Crystal	System	Theory	Remark	Result
baddeleyite (ZrO₂)	iron replacing zirconium, charge +2, spin 3, about C1 symmetry, nucleus: O with 1 Fe at 1.80 Å and 2 Zr at 2.18 to 2.21 Å, 1.8 Å from the atom with the most spin	PBEsol on HSE06 geometries	not a gapped ground state in this method	isotropic ¹⁷O HFCC -3.26 MHz; axial component of the ¹⁷O hyperfine tensor, (A∥ − A_iso)/2 -3.69 MHz; ¹⁷O NQCC -3.25 MHz; site spin magnetisation (Voronoi-cell integration) 0.236 electrons
a-Si₃N₄ with 4.3 NH₂/nm² and 4.3 NH/nm²	surface Si atom (bonded to 4 N, and to O of the adsorbate; 1.7 Å below the adsorbate-free surface's top heavy atom) beside intact adsorbed MeCHO, surface coverage 0.86 nm⁻²	PBEsol ΔSCF on r2SCAN+rVV10 geometries	its lab check passed, but had no case like this; one small patch, and a learned potential made the glass; the surface is metastable, as it has a lower form; at best metastable, as a reacted form is lower	binding energy E_b of the silicon 2p3/2 level with respect to the vacuum level of the surface without adsorbates (calibrated to one measured line) 105.25 eV; E_B(Si 2p3/2) − E_B(substrate Si 2p3/2) 0.14 eV
wurtzite Ga0.75Sc0.25N with Lu on 12.5% of the cation sites	stress-free, one quasi-random Ga30Sc12Lu6N48 cell	r2SCAN+rVV10	-	mass density ρ 6.000 g/cm^3; effective polar phonon frequency perpendicular to the c axis 527 cm-1; effective polar phonon frequency parallel to c 431 cm-1
gas-phase reaction Se(OiPr)2 → Se(OH)(OiPr) + propene	-	PBE0-D3(BJ)	not checked against measurements	reaction enthalpy ΔH_r at T = 298 K 80.6 kJ mol⁻¹; ΔS_rxn at 298 K and 1 bar 191 J/(mol K)